Hf [P63/mmc], dissolved Ni by RPBE on r2SCAN geometries (remark: the same calculation in r2SCAN missed its lab check; this route is in doubt) → activation energy for interstitial diffusion at equilibrium, referenced to the most stable site 1.08 eV
Ta$_{4}$N$_{5}$ [I4/m], K solute, Δμ$_{i}$ ≤ 0 and vacancy E$_{f}$ ≥ 0 as the only bounds on the rich limits, no limits from other compounds by DFT (r2SCAN) (remark: not checked against measurements) → equilibrium interstitial diffusion activation energy Q in the Ta-rich limit, measured from its lowest-energy site 5.33 eV, equilibrium interstitial diffusion activation energy Q in the N-rich limit, measured from its lowest-energy site 6.37 eV